First-principles data

Q: What does r²SCAN give for wurtzite GaN with Sc on 58.3% of the cation sites (stress-free, one quasi-random Sc28Ga20N48 cell, lowest unconstrained path found for polarization reversal in 48 formula units) (remark: not checked against measurements)?
A: The ferroelectric switching energy barrier is 29.0 meV per formula unit.

Q: What does r²SCAN give for Ca,Mo-codoped polar orthorhombic HfO₂ (Pca2₁) with 6.25% Ca and 6.25% Mo on the cation sites (at zero stress, one Hf₂₈Ca₂Mo₂O₆₄ SQS realization, spatially uniform switching, roles of polar and spacer layers exchanged) (remark: not checked against measurements; another path to the same state is lower)?
A: The ferroelectric switching energy barrier is 37.8 meV per formula unit.

Q: What does PBEsol give for polar orthorhombic (Pca21) Hf0.25Zr0.75O2 with Ge on 6.25% of the cation sites (stress-free, one quasi-random Zr23Hf7Ge2O64 cell, uniform polarization reversal with oxygen crossing the cation planes, through Pbcm) (remark: not checked against measurements)?
A: The ferroelectric switching energy barrier is 150.1 meV per formula unit, the energy difference between the reversed and initial states at fixed dopant positions is 0.1 meV per formula unit and the ferroelectric polarization P_s along c, half of the total reversal 2P_s is 76.0 μC/cm².

Q: What does r²SCAN give for polar orthorhombic (Pca21) ZrO2 with Y on 6.25% of the cation sites and compensating vacancies on 1.56% of the O sites ((111) film at -3% biaxial strain, one quasi-random Zr30Y2O63 cell, uniform polarization reversal with the polar and spacer layers swapping roles) (remark: not checked against measurements)?
A: The ferroelectric switching energy barrier is 26.5 meV per formula unit, the energy difference between the reversed and initial states at fixed dopant positions is 20.9 meV per formula unit and the ferroelectric polarization P_s along c, half of the total reversal 2P_s is 50.6 μC/cm².

Task: estimate the PBEsol result for wurtzite AlN with Mg on 4.17% of the cation sites and Ta on 2.08% of the cation sites (stress-free, one quasi-random Al45Mg2TaN48 cell, uniform polarization reversal through the layered hexagonal structure) (remark: not checked against measurements).
Answer: ferroelectric switching energy barrier 163.4 meV per formula unit, energy difference between the reversed and initial states at fixed dopant positions 1.1 meV per formula unit and ferroelectric polarization P_s along c, half of the total reversal 2P_s 131.3 μC/cm²

Task: estimate the PBEsol result for Ga-substituted wurtzite Al₀.₆₇Sc₀.₃₃N (25% cation-site substitution) (no applied stress, one quasirandom Al₂₀Sc₁₆Ga₁₂N₄₈ supercell, single-domain homogeneous reversal by way of the h-BN-type structure) (remark: not checked against measurements).
Answer: ferroelectric switching energy barrier 106.2 meV per formula unit and energy difference between the reversed and initial states at fixed dopant positions 0.4 meV per formula unit

Q: What does PBEsol give for HfO₂ (polar orthorhombic Pca2₁) doped with Ba on 3.12% of the cation sublattice and charge-balanced by vacancies on 1.56% of O sites (Hf₃₁BaO₆₃ SQS (one configuration), (001) film strained biaxially by 0%, collective polarization reversal with role reversal of polar and spacer layers) (remark: not checked against measurements)?
A: The ferroelectric switching energy barrier is 51.5 meV per formula unit, the energy difference between the reversed and initial states at fixed dopant positions is 27.6 meV per formula unit and the ferroelectric polarization P_s along c, half of the total reversal 2P_s is 49.5 μC/cm².

Task: estimate the r²SCAN result for AlN (wurtzite), Li content 4.17% and V content 4.17% of cation sites (no applied stress, one quasirandom Al₄₄Li₂V₂N₄₈ supercell, single-domain homogeneous reversal by way of the h-BN-type structure) (remark: not checked against measurements).
Answer: ferroelectric switching energy barrier 176.8 meV per formula unit, energy difference between the reversed and initial states at fixed dopant positions 5.0 meV per formula unit and ferroelectric polarization P_s along c, half of the total reversal 2P_s 133.6 μC/cm²

Task: estimate the HSE06 on r2SCAN+rVV10 geometries result for polar orthorhombic (Pca21) ZrO2 with Gd on 6.25% of the cation sites, Ti on 3.12% of the cation sites and compensating vacancies on 1.56% of the O sites (stress-free, one quasi-random Zr29Gd2TiO63 cell, lowest unconstrained path found for polarization reversal in 32 formula units) (remark: not checked against measurements).
Answer: ferroelectric switching energy barrier 13.3 meV per formula unit

Q: What does r²SCAN give for Al₀.₆₇Sc₀.₃₃N (wurtzite), Zn content 4.17% and Ti content 4.17% of cation sites (zero stress, one Al₂₈Sc₁₆Ti₂Zn₂N₄₈ SQS supercell, best unconstrained minimum-energy path found for switching 48 f.u.) (remark: not checked against measurements; its saddle is one of uniform reversal)?
A: The ferroelectric switching energy barrier is 61.7 meV per formula unit.

Q: What does r2SCAN+rVV10 give for orthorhombic Pca2_1 ZrO₂ with La and Ti on 6.25% and 3.12% of the cation sites and compensating V_O on 1.56% of the O sites (stress-free, one Zr₂₉La₂TiO₆₃ SQS, homogeneous ferroelectric reversal, oxygen shifting across the cation planes via the Pbcm phase) (remark: not checked against measurements)?
A: The ferroelectric switching energy barrier is 117.7 meV per formula unit, the energy difference between the reversed and initial states at fixed dopant positions is 5.6 meV per formula unit and the ferroelectric polarization P_s along c, half of the total reversal 2P_s is 66.3 μC/cm².

Q: What does r²SCAN give for polar orthorhombic HfO₂ (S.G. 29, Pca21), 1.56% O site vacancies, uncompensated ((111) film at +2% biaxial strain, Hf32O63 cell, uniform polarization reversal with oxygen crossing the cation planes, through Pbcm) (remark: not checked against measurements)?
A: The ferroelectric switching energy barrier is 192.7 meV per formula unit, the energy difference between the reversed and initial states at fixed dopant positions is 0.0 meV per formula unit and the ferroelectric polarization P_s along c, half of the total reversal 2P_s is 72.6 μC/cm².

Task: estimate the r2SCAN+rVV10 result for wurtzite AlN with Sc on 37.5% of the cation sites (stress-free, one quasi-random Al30Sc18N48 cell, lowest unconstrained path found for polarization reversal in 48 formula units) (remark: not checked against measurements; its saddle is one of uniform reversal).
Answer: ferroelectric switching energy barrier 56.8 meV per formula unit

Task: estimate the r²SCAN result for wurtzite GaN with La on 8.33% of the cation sites ((0001) film at -3% biaxial strain, one quasi-random Ga44La4N48 cell, lowest unconstrained path found for polarization reversal in 48 formula units) (remark: not checked against measurements).
Answer: ferroelectric switching energy barrier 86.8 meV per formula unit

Task: estimate the r²SCAN result for the noncentrosymmetric orthorhombic Pca2₁ polymorph of Hf₀.₅Zr₀.₅O₂ (Hf₁₆Zr₁₆O₆₄ SQS (one configuration), (001) film strained biaxially by -1%, collective polarization reversal with role reversal of polar and spacer layers) (remark: not checked against measurements).
Answer: ferroelectric switching energy barrier 64.3 meV per formula unit and ferroelectric polarization P_s along c, half of the total reversal 2P_s 55.5 μC/cm²

Q: What does HSE06 on r2SCAN+rVV10 geometries give for AlN (wurtzite), Mg content 16.7% and Ta content 8.33% of cation sites (film orientation (0001), +3% biaxial strain, single quasi-random Al₃₆Mg₈Ta₄N₄₈ supercell, lowest unconstrained path located for switching 48 formula units) (remark: not checked against measurements)?
A: The ferroelectric switching energy barrier is 65.7 meV per formula unit.